| compound | symmetry | system | functional | remark | result |
|---|---|---|---|---|---|
| ZnPtRhNb | I-4m2 | neutral H interstitial defect, 32-atom supercell, referenced to the pure elements | PET-OMat-S (machine-learned potential) | - | E_form 0.5 eV |
| Na3H2I | - | (100)-oriented slab, slab thickness of about 9 Å, indexed in the ordered cell, Na atoms nearest the surface replaced with Ag | PBEsol | - | calculated energy band gap 1.9 eV |
| KGa | Pnma | (010) surface, 8.9 Å film | HSE06 | doubtful: the gap is so narrow that the bands may be crossed or inverted | calculated min. direct gap 0.115 eV |
| Cu8Ag (0001) | R-3 | 6.3 Å thick | r2SCAN+SOC | - | mean density of states in a window of roughly ±0.2 eV centred on EF 0.280 states/eV per atom |
| VAgF6 (100) | C2/m | 11.8 Å thick | r2SCAN | - | ionization potential (IP) 7.6 eV |
| Fe3LaCaSrO9 | P3m1 | - | SevenNet-l3i5 (machine-learned potential) | - | mean atomic volume 12 A^3/atom |
| Fr4OCl2 (100) | I4/mmm | 5.8 Å thick | r2SCAN+D4 | - | E_surf 0.1 J/m² |
| Au8Sb | - | (110)-oriented slab, thickness ≈ 13 Å | PBEsol | - | unit-cell parameter a 4.086 Å; cell length b 12.52 Å; mean nearest-neighbour distance 2.860 Å; out-of-plane distance between the outermost atoms 10.48 Å |
| Al3Ru2 | I4/mmm | Pt substitutional on Al (next to 6 Al and 8 Ru), 1 of 15 replaced | r2SCAN-L | - | mean density of states in a window of roughly ±0.4 eV centred on EF 0.270 states/eV per atom |
| Nb2Te3 | P21/m | neutral Nb vacancy (8-fold site), 30 atoms/cell | r2SCAN | - | mean density of states in a window of roughly ±0.4 eV centred on EF 0.503 states/eV per atom |
| Ru4VSc3 | P4/mmm | La substitutional on Sc (14-fold site), 1 of 12 replaced | optB88-vdW | doubtful: it includes the strain energy of another functional's geometry | substitution energy E_sub 2.4 eV |
| ZnNiTi4 (110) | P4/mmm | 8.4 Å thick | r2SCAN+rVV10 | doubtful: it includes the strain energy of another functional's geometry | E_surf 2.2 J/m² |